{"compound": "H-covered Si(001)-2×1, with one P atom just under the site", "system": "reaction Si3H8(g) + H* → SiH3* + Si2H6(g) (exchange with a surface group; the molecule's Si atom gives one of its own H atoms to the leaving group, and takes the surface's) at a surface Si atom, 2.36 nm² cell", "method": "RPBE//r2SCAN+rVV10", "remark": "not checked against measurements", "adsorption energy before reaction, E(adsorbed) − E(separated) [eV]": 0.49}
{"compound": "low-density a-InGaZnO₄ (ρ = 4.75 g/cm³)", "system": "O atom (bonded to 2 In and 1 Ga; 3.26 Å from the defect) at an O vacancy holding one H (charge -1; as H on metal; the missing O was bonded to 3 In; nearest metals In at 1.6 Å, In at 1.9 Å, In at 2.1 Å, Zn at 3.0 Å and Zn at 3.3 Å)", "method": "DFT (r2SCAN)", "remark": "such values missed their lab check; a learned potential made the glass; it may ionize in a larger cell; metals trap two of the electrons, and in HSE06 such forms are almost never as stable as charge +1", "¹⁷O C_Q [MHz]": 2.98, "electric-field-gradient (EFG) asymmetry η": 0.64}
{"compound": "stack of monoclinic ZrO2(010) between TiN(001) electrodes", "method": "DFT (r2SCAN)", "remark": "one small model of the interface", "interfacial electron transfer into the electrode per unit area (Bader charge analysis) [per nm²]": -0.91}
{"compound": "gas-phase ligand exchange SiH3N(CH3)2 + AlH(CH3)2 → SiH4 + Al(N(CH3)2)(CH3)2", "method": "PW6B95-D3(BJ)//ωB97X-D3(BJ)", "remark": "not checked against measurements", "298 K activation enthalpy for the singlet channel measured from the separated-reactant asymptote [kJ mol⁻¹]": -51.7}